## hafnium oxide (HfO2) (Pca21), pair made of an O vacancy and C incorporated on the O sublattice (V(O)–C(O)), charge -1, spin 1/2, on the O site with 3 Hf at a mean 2.10 Å and the O site with 4 Hf at a mean 2.18 Å, about C1 symmetry, nucleus: Hf with 5 O at 2.09 to 2.22 Å and 1 C at 2.10 Å, 3.91 Å from the atom with the most spin
HSE06 hybrid DFT results
remark: hardly checked against measurements for such a metal; this charge is never the stable one; the electron may be partly the host's own; the orbital term is left out, and may be large; the isotropic part lacks core polarization
Hf-177 isotropic HFCC: 22.3 MHz
b(¹⁷⁷Hf) in A∥ = a + 2b: 5.52 MHz